Simulation summary

At the r²SCAN level, TiIr2Zn (space group Fm-3m) shows a ΔH$_f$ of -0.80 eV/atom.

At the GGA-PBEsol level, Y$_4$Sb$_3$O (space group P4/nmm, tetragonal) shows a ΔH$_f$ of -1.68 eV/atom.

According to r²SCAN, Li2CeCl6 (space group P4_2/mnm) has a ΔH$_f$ of -2.15 eV/atom.

At the r²SCAN level, Ti$_3$PtC$_2$ (space group P6$_3$/mmc, hexagonal) shows a ΔH$_f$ of -0.96 eV/atom.

At the r2SCAN+rVV10 level, Ba$_4$MnCu$_4$Al (space group P2$_1$/m, monoclinic) shows a ΔH$_f$ of -0.05 eV/atom.

At the r2SCAN+rVV10 level, KCa$_{15}$Sb$_8$ (space group P4mm, tetragonal) shows a ΔH$_f$ of -1.02 eV/atom.

At the r²SCAN level, ThPd$_5$Cd$_2$ (space group Pbam, orthorhombic) shows a ΔH$_f$ of -0.55 eV/atom.

At the r2SCANh level, pseudobrookite MgTi$_2$O$_5$ shows a ΔH$_f$ of -3.31 eV/atom. In experiments on it, the formation enthalpy is -2508.1 kJ/mol (298 K).